Calculated properties

Compound & Case & Functional & Remark & Log10 of the uptake rate on Pt(111) over that on SiO2 (150 °C) & Log10 of the uptake rate on Pt(111) over that on SiO2 (250 °C) & Log10 of the uptake rate on Pt(111) over that on SiO2 (350 °C) \\
\hline
bare Pt(111) versus amorphous SiO2 with 4.1 OH per nm² & initial uptake of HfI4 with no inhibitor, precursor at 10 Pa & transition-state theory on r²SCAN+rVV10 (no better than guessing on published processes) & this method missed its lab check on sticking probabilities; first steps on ideal surfaces, not a film's selectivity; one patch of a glass that a learned potential made; the reference surface relaxed to a lower form; the slab has a lower form; this approach missed its lab check on selectivity; uptake on Pt(111) may be too high & 0.0 & 0.0 & 0.0 \\